Computed values

HISS run on Ga replacing Hf near the interface of an amorphous HfO2 layer on amorphous InGa3Zn2O8, 6-coordinated site (all O) in amorphous HfO2, 1.9 Å away from interface 1 (remark: one site in one model; involves a charge at which the stack's own anions bond to each other; not converged with the cell's size; the same calculation in HSE06 missed its lab check) finished: effective correlation energy U (charge 0) = -0.94 eV
RPBE on r2SCAN+rVV10 geometries run on a shorted capacitor of tetragonal (P4mm) PbZr0.5Ti0.5O3 (001) between Al(001) electrodes, 16 cation planes thick, ending in (Zr,Ti)O2 below and PbO above, ordered alloy, fcc Al strained to fit the film, abrupt single-domain model, polarized away from the top interface (remark: the same calculation in HSE06 missed its lab check) finished: electron barrier (interface that the polarization points away from) = 1.09 eV, electron barrier (interface that the polarization points toward) = 0.51 eV, hole barrier (interface that the polarization points away from) = 1.40 eV, hole barrier (interface that the polarization points toward) = 1.99 eV